DFT results

| Compound | Space group | Theory | Calculated energy difference ΔEg between the smallest direct and fundamental band gaps in TASK [eV] |
|---|---|---|---|
| InAl2N3 | P63mc | TASK | 0.00 |